rhombohedral CY5 in R-3m, No. 166
functional: MACE-MPA-0 (machine-learned potential)
energy of formation: -0.15 eV per atom

Ta2RuCo in P4/mmm, at 12 GPa
functional: PBEsol
density of states within about 0.4 eV of the Fermi level: 0.916 states/eV per atom
largest spin moment on one atom: 1.050 μB

rhombohedral Cd5Hg2Te7 in R3m, No. 160, +1.5% isotropic strain within the (0001) plane
functional: r2SCAN
energy relative to the unstrained cell: 3.251 meV/atom
mean in-plane stress, positive in tension: 1.050 GPa

tetragonal Ba2Mn3O2Sb2 in I4/mmm, No. 139
functional: PBEsol
net moment: 0.91 μB per atom

tetragonal Co2Ge2U in I4/mmm, No. 139, +1.6% isotropic strain within the (001) plane
functional: r2SCAN
remark: doubtful
energy relative to the unstrained cell: 3.944 meV/atom
mean in-plane stress, positive in tension: 2.275 GPa

monoclinic Ag2Au4Cd3 in C2/m, No. 12, -0.8% isotropic strain within the (010) plane
functional: PBEsol+D3(BJ)
density of states within about 0.2 eV of the Fermi level: 0.309 states/eV per atom

orthorhombic GaLaPtSi in Cmcm, No. 63
functional: rev-vdW-DF2
energy of formation: -0.97 eV per atom

CuAlBr4 in I-4, on the lattice of CuGaBr4
functional: r2SCAN
shear modulus (Hill average): 7.23 GPa
Young's modulus (Hill average): 17.49 GPa
elastic constant C11: 15.66 GPa
elastic constant C12: 2.69 GPa
elastic constant C13: 9.77 GPa

rhombohedral Re3V4 in R-3m, No. 166
functional: SG4
volume: 13.5 Å³ per atom

PbZrO3 in Amm2, +1.5% uniaxial strain along [001], other dimensions held
functional: HSE06
calculated band gap: 3.71 eV

Lu2Fe2O3Se2 in I4/mmm
functional: SOGGA
calculated band gap: 0.00 eV

rhombohedral Ru5W2 in R-3m, No. 166, +2.4% isotropic strain within the (0001) plane
functional: r2SCAN
density of states within about 0.2 eV of the Fermi level: 1.090 states/eV per atom
energy relative to the unstrained cell: 29.39 meV/atom
mean in-plane stress, positive in tension: 12.88 GPa